formula & symmetry & case & theory & result \\
\hline
GeO$_2$Sn & - & atomically thin sheet & HSEsol & computed smallest direct gap 3.099 eV \\
Se$_3$W & No. 191 & - & GGA-PBE & density 5.321 g/cm³; mean distance to the nearest neighbour 2.479 Å; lattice constant a 9.599 Å; lattice constant c 4.937 Å; mean distance from the Se site to its 2 nearest neighbours 2.482 Å \\